DFT results

With DFT (PBEsol), we obtain for a neutral F interstitial in LiPtF6 [R-3] (32-atom cell, from the pure elements) a formation energy of 1.30 eV.
Calculations on the neutral W vacancy (site 2 of 7) in TaW$_{7}$N$_{8}$ (tantalum tungsten nitride) [Pm, monoclinic] (32-atom cell, from the pure elements) with r2SCAN meta-GGA yield a formation energy of -2.77 eV.
Calculations on the neutral Ge vacancy in Ge$_{2}$SiN$_{4}$ [I$\bar{4}$2d, tetragonal] (28-atom cell, from the pure elements) with r2SCAN meta-GGA yield a formation energy of 8.07 eV.
Calculations on the neutral Sr vacancy in SrSi$_{2}$ (strontium silicide) [R$\bar{3}$m, rhombohedral] (36-atom cell, Si-rich) with DFT (PBE) (remark: doubtful: it includes the strain energy of another functional's geometry) yield a formation energy of 1.14 eV.